Calculated properties

* Sc<sub>4</sub>Ga<sub>2</sub>O<sub>9</sub> (P2<sub>1</sub>/c): DFT (r2SCAN) magnetic moment per atom 0.0 μB per atom
* Ag5Cd8 (I-43m): r2SCAN+rVV10 weighted surface energy of the Wulff shape 1.084 J/m2, flatness of the equilibrium crystal shape 1, Wulff shape elongation 1, ECS sphericity 0.98, 5 nm particle formation energy 0.085 eV per atom
* LaNiSn (Pnma): DFT (PBEsol) bulk modulus K 77 GPa
* BaBiO(BO<sub>3</sub>) (Pnma): DFT (r2SCAN) optical dielectric constant calculated with r2SCAN 3.83
* NdPt5 (P6/mmm): DFT (r2SCAN) bulk modulus K 201 GPa
* BiSiTe<sub>3</sub> (P-31m), (0001) surface plane: r2SCAN+rVV10 VBM depth below vacuum 5.3 eV
* Na<sub>2</sub>CeMnO<sub>4</sub> (I-4m2): r2SCAN+U magnetic moment per atom 0.0 μB per atom
* SiAs<sub>4</sub>Se<sub>8</sub> (F-43m): r2SCAN+rVV10 ρ<sub>calc</sub> 4.91 g/cc, E<sub>compound</sub> − E<sub>competing</sub> phases 49 meV atom⁻¹, atomisation energy per atom 3.15 eV per atom
* Ca<sub>3</sub>AuSn<sub>3</sub> (Imm2): DFT (r2SCAN) theoretical energy gap 0.0 eV
* stillwellite-type barium borophosphate: DFT (r2SCAN) magnetic moment per atom 0.0 μB per atom
* Mg4ZnSe5 (Cmc21), (130) surface: r2SCAN+rVV10 specific surface energy 0.6 J/m2
* Sr<sub>3</sub>OTe<sub>2</sub> (C2/c): DFT (r2SCAN) bulk modulus K 37 GPa